First-principles data

compound & system & functional & shortest P–Se bond length, q = 0 [Å] & shortest P–Se bond length, q = -1 [Å] \\
\hline
2H-tungsten diselenide & P$_{i}$ defect & DD-RSH-CAM & 2.08 & 2.05 \\